Simulation summary

A Si dangling bond (backed by two Si and one Ge, a centre of the Pb family) near the interface of SiO2/Si0.5Ge0.5(001) strained to Si (0.9 Å into the Si0.5Ge0.5 from interface 1, total charge 0, reaction: Si-H + H2O → Si-OH + H2) was studied in RPBE (remark: one path at one site in one model; not checked against measurements), where its transition-state energy relative to the isolated neutral passivated site and gas-phase H2O equals 1.90 eV and its E_FS relative to isolated neutral passivated site + H2O(g) equals 0.16 eV.